## Li2Ni5MnO8 (P4122)
r2SCANh results
theoretical density: 5.80 g/cm^3
decomposition energy ΔE_d (compound minus competing phases): 33 meV/atom

## GeIr2O7 (P21/c)
r2SCAN+rVV10 results
theoretical density: 8.93 g/cm^3
decomposition energy ΔE_d (compound minus competing phases): 51 meV/atom
E_coh: 5.04 eV/atom
electronic DOS g(E_F): 0.26 per eV per atom

## CaF2 (No. 12)
r²SCAN results
E_form: -4.15 eV/atom
experimental value: CaF2 (fluorite, Fm-3m): formation enthalpy -1219.6 kJ/mol (298.15 K)

## Ti4RuGe (No. 97)
r²SCAN results
E_form: -0.42 eV/atom